DFT results

Crystal; System; Theory; Remark; Isotropic part of the ¹⁷O hyperfine tensor [MHz]; Anisotropic part b of the ¹⁷O hyperfine interaction (A∥ = a_iso + 2b) [MHz]; ¹⁷O quadrupole coupling constant [MHz]; Spin density integrated over the atom's Voronoi cell [electrons]
m-HfO2; Sn–Li complex (Sn(Hf)–Li(i)), charge 0, spin 1/2, about C1 symmetry, nucleus: O with 1 Li at 2.07 Å, 3 Hf at 2.17 to 2.20 Å and 1 Sn at 2.45 Å, 2.45 Å from the atom with the most spin; DD-PBE0 on HSE06 geometries; this charge is never the stable one; -91.3; -11.4; 0.66; 0.088
sapphire (Al2O3); Ga–Ga complex (Ga(Al)–Ga(Al)), charge +1, spin 1/2, about C1 symmetry, nucleus: O with 3 Al at 1.85 to 2.01 Å and 1 Ga at 1.89 Å, 2.89 Å from the atom with the most spin; DD-PBE0 on HSE06 geometries; -; -0.95; -4.02; -3.05; 0.020